Q: What does DD-PBE0 on HSE06 geometries give for a pair made of a tantalum-on-hafnium substitution and a hydrogen interstitial defect in m-hafnium(IV) oxide (charge +1, spin 1/2, about C1 symmetry, nucleus: Hf with 7 O at 2.04 to 2.24 Å, 3.53 Å from the atom with the most spin) (remark: hardly checked against measurements for such a metal; this charge is never the stable one; the isotropic part lacks core polarization)?
A: The ¹⁷⁷Hf isotropic hyperfine parameter a$_{iso}$ is 14.2 MHz and the axial part (A∥ − A$_{iso}$)/2 of the ¹⁷⁷Hf hyperfine tensor is -0.48 MHz.